Simulation summary

Crystal & Symmetry & Case & Functional & Remark & Result \\
\hline
sapphire (Al2O3) & - & Va_{O}–Ca_{Al}, charge +2, spin 1/2, about C1 symmetry, nucleus: Al with 6 O at 1.83 to 1.97 Å, 1.89 Å from the atom with the most spin & hybrid DFT (HSE06) & the isotropic part lacks core polarization & isotropic ²⁷Al HFCC -22.5 MHz; ²⁷Al anisotropic hyperfine constant b (A∥ = a + 2b) 1.06 MHz \\
amorphous mixed oxide of indium, gallium and zinc in the atomic proportions 1:4:1 & - & O atom (bonded to 3 Ga; 3.11 Å from the defect) at an O vacancy (charge 0; the missing O was bonded to 3 Ga; nearest metals Ga at 1.5 Å, Ga at 1.6 Å, Ga at 2.6 Å, Ga at 3.5 Å and Zn at 3.5 Å) & DFT (r2SCAN) & such values missed their lab check; a learned potential made the glass; the sign means little, as η is near 1 & ¹⁷O quadrupole coupling constant (C_Q) 3.82 MHz; asymmetry parameter η of the electric field gradient tensor 0.94 \\
W2N (tungsten nitride) & I4_1/amd & Ru hopping between interstitial positions & DFT (r2SCAN) & - & q_Bader(Ru) at the transition state -0.55 e; transition-state ruthenium magnetic moment 0 μB; relaxation volume at the saddle point 25.4 Å3; minimum Ru-W distance at the transition state 2.21 angstrom; minimum Ru-N distance at the transition state 2.35 angstrom \\
cubic TiSrO3 & - & point defect Br_{O} & hybrid DFT (HSE06) & a further charge may be stable; this method missed its lab check & highest stable charge state 1 e; lowest value of q among the stable charge states 0.00 e \\